Computed values

With PW6B95-D3(BJ)//ωB97X-D3(BJ), we obtain for the gas-phase silylation reaction HfI4 + SiH2Cl2 → Hf(SiHCl2)I3 + HI (remark: not checked against measurements; an atom bridges the metal and another atom in the product) an enthalpy change of the reaction at 298 K of 171.5 kJ mol⁻¹.
With r²SCAN ΔSCF on HSE06 geometries, we obtain for a Si atom (bonded to 2 Si at 2.35 to 2.37 Å and 1 Ge at 2.42 Å; 0.0 Å from the defect's centre; 0.6 Å into the Si0.75Ge0.25 from the interface) at a Si dangling bond (backed by two Si and one Ge) (charge -1; 0.6 Å into the Si0.75Ge0.25 from the interface) in a stack of nitrided SiO2 on Si0.75Ge0.25(110) strained in-plane to match Si (remark: atoms' shifts narrowly missed their lab check; one small model of the interface; the frozen core made Si's shifts 12% too large in test molecules) a Si 2p BE shift vs. the same atom without the defect of -1.47 eV.
Calculations on atomic I on CH2CHCH2-precovered (1.7 nm⁻²) Ni/Si-terminated NiSi(111) (1.16 nm² cell) with rev-vdW-DF2 yield a sum of net atomic Bader charges over the adsorbate of -0.47 e, an adsorbate-induced work function change of 0.19 eV and a highest harmonic wavenumber of the adsorbate of 127 cm-1.
Calculations on gaseous WFCl5 (name: pentachlorofluorotungsten) with binary-encounter-Bethe (BEB) theory on G0W0 levels//ωB97X-D3(BJ) (remark: not checked against measurements) yield a total electron-impact ionization cross section at 12 eV of 0.150 Å², a total electron-impact ionization cross section at 15 eV of 2.62 Å², a total electron-impact ionization cross section at 20 eV of 7.97 Å², a total electron-impact ionization cross section at 30 eV of 15.2 Å², a total electron-impact ionization cross section at 50 eV of 21.1 Å² and a total electron-impact ionization cross section at 70 eV of 22.3 Å².
With r2SCAN, we obtain for La diffusing interstitially in fluorite calcium fluoride (path: the lowest for long-range travel, charge +3) (remark: not checked against measurements) a lowest principal value of the elastic dipole difference, saddle point minus orientation-averaged ground state (positive = expansive) of 5.3 eV, a ΔP_2 (ΔP_1 ≤ ΔP_2 ≤ ΔP_3), principal values of the saddle-point elastic dipole minus the orientation-averaged ground-state dipole, positive = expansive of 10.1 eV and a ΔP_max, largest principal elastic dipole of the transition state after subtracting the orientation-averaged ground-state dipole (positive for dilatation of the crystal) of 11.3 eV.
Calculations on the aqueous cleavage of the B-N bond of B(NH2)2-NHB(NH2)2 (a cluster model of boron nitride) by HF (3 further explicit waters, etchant at 1 mol/L, associative path) with DLPNO-CCSD(T)/CBS//B3LYP-D4 plus ωB97M-V/SMD solvation (remark: this method missed its lab check; in ωB97M-V/SMD it lies below a neighboring minimum, so is no barrier from that side) yield a relative free energy of the second transition structure (H transfer) at 25 °C, with the sum of the isolated reactants set to zero of 29.5 kJ mol⁻¹ and a TS3 free energy referenced to the free reactants (H transfer, 25 °C) of 27.5 kJ mol⁻¹.
Calculations on Ta substituting for Al (TaAl) in corundum (aluminium oxide) (neutral, 2 unpaired electrons) with PBEsol yield a separation between the tantalum atom and each of its 2 nearest oxygen atoms of 2.01 Å, a distance between Ta and its 3rd closest O neighbor of 2.08 Å, a distance between Ta and its 4th closest O neighbour of 2.09 Å, a distance between Ta and its 5th closest O neighbour of 2.12 Å and a distance between Ta and its 6th closest O neighbour of 2.14 Å.
With r²SCAN+rVV10, we obtain for an unsupported (110) nanosheet comprising 8 cationic layers of m-Hf0.5Zr0.5O2 (P21/c) (Hf and Zr in alternate planes, with 1 HF taken up on each face per 38 Å² cell) (remark: not checked against measurements; sensitive to the arrangement of H) an average bond length d_avg in cation layer 1 counted from the side where the vacuum level is higher of 2.079 Å, an average bond length d_avg in cation layer 2 counted from the side where the vacuum level is higher of 2.137 Å, an average bond length d_avg in cation layer 3 counted from the side where the vacuum level is higher of 2.127 Å, an average bond length d_avg in cation layer 4 counted from the side where the vacuum level is higher of 2.133 Å, an average bond length d_avg in cation layer 5 counted from the side where the vacuum level is higher of 2.134 Å and an average bond length d_avg in cation layer 6 counted from the side where the vacuum level is higher of 2.127 Å.